First-principles data

Calculations on PuZn2 (space group Fd-3m) with hybrid DFT (HSE06) yield a density of states within about 0.4 eV of the Fermi level of 0.896 states/eV per atom, a spin polarisation near the Fermi level of 44.78 % and a largest spin moment on one atom of 5.137 μB.